Simulation summary

## MgZn3SnO6 (magnesium zinc tin oxide) (R3m, rhombohedral)
SevenNet-l3i5 (machine-learned potential) results
frequency of the lowest Γ-point optical mode (negative values denote imaginary frequencies): 59.93 cm^-1

## MgSc2C2 (magnesium scandium carbide) (P-6m2, hexagonal)
DFT (LDA) results
remark: doubtful
frequency of the lowest Γ-point optical mode (negative values denote imaginary frequencies): 119.9 cm^-1

## CdFeO2 (P4/mmm)
SevenNet-l3i5 (machine-learned potential) results
frequency of the lowest Γ-point optical mode (negative values denote imaginary frequencies): -197.3 cm^-1

## CdZnO2 (cadmium zinc oxide) (Pmc2_1, orthorhombic), +2.25% biaxial strain parallel to (010), zero out-of-plane strain
DFT-PBEsol results
frequency of the lowest Γ-point optical mode (negative values denote imaginary frequencies): 63.31 cm^-1